Simulation summary

otherwise H-covered 4H-SiC(000$\bar{1}$), reaction SiH2Cl2(g) → SiHCl2* + H* (dissociative adsorption) at two neighbouring top atoms (bare C and bare C), slab model with a 0.98 nm² lateral cell by r²SCAN+rVV10 => transition-state interatomic distance of the Si–C bond made in the reaction 4.47 Å, transition-state interatomic distance of the H–C bond made in the reaction 1.62 Å, transition-state interatomic distance of the Si–H bond broken in the reaction 1.59 Å, ν$_i$(TS), lower bound 465 cm-1